Task: estimate the transition-state theory on rev-vdW-DF2//r2SCAN+rVV10 result for the reaction Mo(CO)5* + H2 → Mo(CO)4(H2)* + CO on TiN(111), with a full layer of O in the places of the next N, and H on one O in three, carrying the product of Mo(CO)6 → Mo(CO)5* + CO (surface cell area 0.93 nm², p = 10 Pa) (remark: not checked against measurements; the ligand could probably leave far faster unaided; the precursor's own reaction is doubtful; the saddle may be that of another motion).
Answer: log10 of the rate constant of the reaction from the adsorbed state in s⁻¹ (250 °C) 2.8

Task: estimate the harmonic transition-state theory on rev-vdW-DF2 result for SiBr2Cl(a) → SiBr2(a) + Cl(a) on the Si-terminated (111) face of TiSi2, Strukturbericht C54 (remark: this method missed its lab check on barriers).
Answer: log10 of the forward rate constant in s⁻¹ (200 °C) 10.5, log10 of the forward rate constant in s⁻¹ (300 °C) 10.9, log10 of the forward rate constant in s⁻¹ (400 °C) 11.2 and log10 of the backward rate constant in s⁻¹ (300 °C, per site at unit coverages) 11.2

Q: What does rev-vdW-DF2//r2SCAN+rVV10 give for the reaction SiH2Cl2(g) → SiHCl2* + H* (dissociative adsorption) at the two atoms of one dimer (bare Si and bare Si) on clean Si(001)-2×1, with one As atom in the nearest like top site that isn't bonded to the site (2.36 nm² cell) (remark: r2SCAN+rVV10 missed its lab check on barriers)?
A: The activation barrier (from the adsorbed state) is 0.22 eV, the transition-state energy (relative to the separated reactants) is -0.13 eV, the reverse barrier is 2.10 eV and the overall barrier (largest rise from any state to a later one) is 0.22 eV.

Q: What does r2SCAN+rVV10 give for the removal of one surface atom as H2O(g) on initially bare rutile TiO2(110), after adsorbing 5.2 HF per nm² (1.15 nm² cell) (remark: not checked against measurements; a rebuilt layer, which a real surface needn't reach; an upper bound; sensitive to the slab's thickness)?
A: The removal energy (at the easiest site found, with any ligands taken from the surface) is 1.22 eV.

Q: What does HSE06-D3(BJ)//r2SCAN+rVV10 give for the reaction SiH3* → SiH2* + H* (decomposition of an adsorbed fragment; the group's H moves to a surface Si atom that is three or more bonds from its site, and its Si atom bonds to a surface Ge atom that is two bonds from its site) at the two atoms of one dimer (Si-SiH3 and Si-H) on otherwise clean Si(001)-2×1 with one Ge atom in the nearest like top site not bonded to the site (lateral cell area of 2.36 nm²) (remark: r2SCAN+rVV10 missed its lab check on barriers; a spin crossing wasn't calculated; a structure isn't fully relaxed)?
A: The activation barrier is 1.01 eV and the reverse barrier is 1.31 eV.

Q: What does HSE06 (partly with r2SCAN force constants) + T-matrix and Boltzmann transport give for substitutional sulfur on the phosphorus site (S_{P}) in zincblende BP [#216] (charge +1, defect conc. 1E20 cm-3, w/o free-carrier scattering) (remark: the same calculation in r2SCAN missed its lab check on dopants that give free carriers)?
A: The lattice thermal conductivity at 300 K (with only the defect's mass change) is 534 W/(m K) and the lattice thermal conductivity at 300 K (with only the defect's force-constant change) is 513 W/(m K).

Q: What does HSE06 + Boltzmann transport with a constant mean free path give for LiNi2P2 [I4/mmm] (r2SCAN structure) (remark: the same calculation in r2SCAN missed its lab check)?
A: The apparent carrier density from the size of the mean Hall coefficient at 295 K is 5.87 ×10²² cm⁻³ and the Hall mobility at 295 K per nm of mean free path is 0.941 cm²/(V s).

Task: estimate the rev-vdW-DF2 result for the formation of NH* and C* from CNH* on the Mo/N-terminated (001) facet of β-phase Mo2N (remark: the saddle has no imaginary mode on a rigid slab).
Answer: C-N distance in the transition state (breaking bond) 2.33 Å, net Bader charge on the adsorbate in the transition state -1.91 e and zero-point correction to the forward barrier -0.05 eV

Q: What does r2SCAN give for an O atom (bonded to 2 In and 1 Ga; 3.87 Å from the defect) at interstitial H (charge -1; as a hydroxyl; nearest metals In at 2.6 Å, In at 2.7 Å, Ga at 2.8 Å, In at 2.8 Å and In at 3.0 Å) in amorphous In-Ga oxide (In:Ga = 1:1) (remark: such values missed their lab check; a learned potential made the glass; the structure isn't a minimum in HSE06; metals trap two of the electrons, and in HSE06 such forms are almost never as stable as charge +1; includes a lasting rearrangement of the glass)?
A: The quadrupole coupling C_Q of ¹⁷O is 4.67 MHz and the field-gradient asymmetry η is 0.78.

Task: estimate the PBEsol + Boltzmann transport with a constant mean free path result for Pt13In9 intermetallic [#12] (structure optimized with r2SCAN, axes chosen so that a > c > b) (remark: not checked against measurements).
Answer: transverse orbital magnetoresistance Δρ/ρ (averaged over three axes, with field times mean free path at 100 T nm) 3.7 %, transverse orbital magnetoresistance Δρ/ρ (averaged over three axes, with field times mean free path at 1000 T nm) 80 %, longitudinal orbital magnetoresistance Δρ/ρ (averaged over three axes, with field times mean free path at 100 T nm) 1.9 % and longitudinal orbital magnetoresistance Δρ/ρ (averaged over three axes, with field times mean free path at 1000 T nm) 27 %

Task: estimate the ωB97X-D3(BJ) result for gaseous Mn(CO)5⁺ (singlet, cation of: pentacarbonylmanganese).
Answer: zero-point energy 1.161 eV

Task: estimate the r2SCAN+rVV10 result for the reaction RuCp2 → Ru(C5H5)* + C5H5* (dissociative adsorption) on ruthenium (0001) surface with a quarter monolayer of oxygen adsorbed at hcp sites in a (2×2) pattern (lateral cell area of 1.01 nm²).
Answer: zero-point correction to the adsorption energy before reaction 0.01 eV and zero-point correction to the reaction energy (from the separated reactants to the product) -0.08 eV

Q: What does PBE0-D3(BJ)/SMD//B3LYP-D4 give for Ti–N bond cleavage in Ti(OH)3-NH2 (a cluster model of an oxidized titanium nitride surface) by HF in aqueous solution (3 additional explicit water molecules, 1 M etchant, pathway in which the metal first binds the incoming group) (remark: this method missed its lab check; the metal has fewer neighbors than in many solids, so may react far more easily than its film; the metal may hold too few waters; ωB97M-V's barriers on metals are below measured ones)?
A: The Gibbs energy barrier at 25 °C (largest rise from the reactants or any minimum reached first) is 28.4 kJ/mol and the log10 of the Eyring rate per bond in s⁻¹ (25 °C, 1 mol/L of etchant) is 7.8.

Task: estimate the r2SCAN+rVV10 result for a free-standing (001) film of 5 cation layers cut from monoclinic (P21/c) HfO2 (bare) (remark: not checked against measurements).
Answer: surface stress along the cell's 5.09 Å edge (positive if tensile) 3.06 N/m, surface stress perpendicular to the cell's 5.09 Å edge (positive if tensile) 4.28 N/m and magnitude of the shear surface stress along the cell's 5.09 Å edge 0.02 N/m

Q: What does transition-state theory on HSE06-D3(BJ)//r2SCAN+rVV10 give for the reaction O-H* + SiHCl3 → O-SiCl3* + H2 (first ligand exchange) on non-crystalline SiO2 bearing 4.1 surface OH groups per nm² (lateral cell size 1.45 nm²) (remark: r2SCAN+rVV10 missed its lab check on barriers; one patch of a glass that a learned potential made)?
A: The log10 of the rate of crossing the barrier in s⁻¹ (from the gas at 1 Torr, per free site, 100 °C) is -7.3, the log10 of the rate of crossing the barrier in s⁻¹ (from the gas at 1 Torr, per free site, 200 °C) is -5.6, the log10 of the rate of crossing the barrier in s⁻¹ (from the gas at 1 Torr, per free site, 300 °C) is -4.5, the log10 of the rate of crossing the barrier in s⁻¹ (from the gas at 1 Torr, per free site, 400 °C) is -3.8, the log10 of the rate constant of crossing the barrier in s⁻¹ (from the adsorbed state, 100 °C) is -6.0 and the log10 of the rate constant of crossing the barrier in s⁻¹ (from the adsorbed state, 200 °C) is -2.3.

Q: What does HSE06 give for the complex formed by substitutional oxygen on the carbon site and a carbon vacancy (O_{C}–V_{C}) in 4H-SiC (charge-state-specific ground-state geometry) (remark: not checked against measurements)?
A: The transition level above valence band (+2/+1) is 1.34 eV, the pressure coefficient of the transition level's height above the valence band (+2/+1) is -4 meV/GPa and the pressure coefficient of the transition level's depth below the conduction band (+2/+1) is 7 meV/GPa.